Calculated properties

We ran DFT-PBEsol on a neutral C vacancy defect (site 2 of 4) in SnSi5C4Ge2 (P1) (24-atom supercell) and found that its near-Fermi-level density of states (DOS, window half-width ≈ 0.4 eV) is 0.194 states/eV per atom.

When the (10-10) surface of wurtzite gallium(III) nitride (thickness t = 5.5 Å) is calculated with HSE06@PBE, the calculated minimum direct energy gap is 3.165 eV. Experiment gives bulk GaN (P63mc) a band gap of 3.39 eV (bulk).

We ran HSE06@PBE on the (11-20) surface of LiBSe2 (P3m1) (thickness t = 3.5 Å) and found that its calculated energy gap is 3.34 eV.

When the (110) surface of CoHfSi (F-43m) (thickness t = 6.1 Å) is calculated with r²SCAN+rVV10, the near-Fermi-level density of states (DOS, window half-width ≈ 0.2 eV) is 0.713 states/eV per atom, the DOS spin polarization near EF is 5.05 % and the highest spin moment of any atom is 0.126 μB.

We ran DFT-PBE on the (11-20) surface of Ge2Sn (P-3m1) (6.4 Å film, hydrogen-capped) and found that its E_vac − E_VBM is 4.65 eV.

When AlTiO3 (R3c) is calculated with DFT-PBEsol, the a-axis lattice constant is 4.959 angstrom and the lattice constant c is 13.33 angstrom.

When a neutral In vacancy in Sc2InAlN4 (Pmm2) (32-atom cell) is calculated with r²SCAN+rVV10 (remark: doubtful: the moment doesn't fit the electron count, so bands are partly filled on this k-mesh), the net spin magnetisation per cell is 2.778 μB and the highest spin moment of any atom is 0.307 μB.

We ran MS2 on KRbWCl6 (F-43m) and found that its near-Fermi-level density of states (DOS, window half-width ≈ 0.4 eV) is 0.827 states/eV per atom.

When Fe-site Zn in AlFe2V (Immm) (6.25% Zn doping, +2% biaxial strain in the (110) plane) is calculated with optB88-vdW, the calculated HOMO-LUMO gap is 0.025 eV.

We ran SevenNet-l3i5 (machine-learned potential) on the (11-20) surface of MnFeSSe (R3m) (thickness t = 3.5 Å) and found that its surface formation energy is 0.05 J/m².

When SnTiZr2N4Cl4 (Fmm2) is calculated with r²SCAN+D3(BJ), the ΔHf is -1.57 eV/atom.

We ran DFT-PBE on Mg3Ag (Immm) (remark: doubtful: the cell and its end members may not have kept one structure) and found that its enthalpy of mixing ΔH_mix with respect to pure P63/mmc magnesium and P63/mmc silver is -110.2 meV atom⁻¹.